DFT results

Pt₃Ce (space group Pm-3m)
functional: r²SCAN
formation enthalpy: -1.01 eV atom⁻¹

Fe3Ge (space group Pm-3m)
functional: r²SCAN
formation enthalpy: -0.08 eV atom⁻¹

Hf₃Se₂ (space group P6₃/mmc)
functional: vdW-DF-cx
formation enthalpy: -1.02 eV atom⁻¹

Rh₆NaAs₄ (space group P-6m2)
functional: r²SCAN
formation enthalpy: -0.57 eV atom⁻¹

Al₂V₃O (space group P4₁32)
functional: r²SCAN
formation enthalpy: -0.90 eV atom⁻¹

GaSiTe (space group R-3m)
functional: rev-vdW-DF2
formation enthalpy: -0.19 eV atom⁻¹

GaSiO₃ (space group P-31m)
functional: r2SCAN+rVV10
formation enthalpy: -2.51 eV atom⁻¹

In₄Pd₂Na (space group P4/mmm)
functional: r²SCAN
formation enthalpy: -0.40 eV atom⁻¹